Simulation summary

r2SCAN+rVV10 predicts that HBr-adsorbed rutile TiO2(110) (surface density 1.7 HBr nm⁻², no preadsorbed species) (in-plane supercell area: 1.15 nm2) (remark: from a provisional projection; sensitive to the slab's thickness) has a mean ICOHP per H–O bond, added H with 1 O neighbours of -9.16 eV and a mean H-O bond order (ICOBI) for added H bonded to 1 O of 0.75.